DFT results

1. Sn4Ge3 (space group C2/m): GGA-PBE density of states within about 0.2 eV of the Fermi energy 0.479 states/eV per atom
2. BaPd$_2$PSb (space group P4mm, No. 99): GGA-PBE density of states within about 0.2 eV of the Fermi energy 0.361 states/eV per atom
3. Ti2Nb3N5 (space group P-6m2): GGA-PBE density of states within about 0.2 eV of the Fermi energy 0.483 states/eV per atom
4. Li$_2$Sn$_2$C$_3$ (space group R3m, No. 160), +1.6% biaxial strain in the (0001) plane, other dimensions held: GGA-PBE density of states within about 0.2 eV of the Fermi energy 0.370 states/eV per atom, E(ε) − E(0) 4.881 meV atom⁻¹, average in-plane stress (tensile positive) 3.069 GPa